DFT (PBEsol) gives rhombohedral Mo-Co-Cu compound Mo3Co2Cu3 [R32] an elastic stiffness c33 of 324.7 GPa, an elastic stiffness c44 of 59.19 GPa, a Poisson's ratio (Hill) of 0.366, a longitudinal sound velocity vl (polycrystalline) of 5.563 km/s, a shear sound speed (polycrystalline) of 2.560 km/s and a Debye temperature from elastic constants of 366.9 K.
DFT (PBEsol) gives hexagonal Y-Pd-Al compound YPd2Al3 [P6/mmm] (using the UPd2Al3 cell parameters) an elastic stiffness c33 of 264.1 GPa, an elastic stiffness c44 of 72.82 GPa, a Poisson's ratio (Hill) of 0.263, a longitudinal sound velocity vl (polycrystalline) of 6.004 km/s, a shear sound speed (polycrystalline) of 3.406 km/s and a Debye temperature from elastic constants of 437.9 K.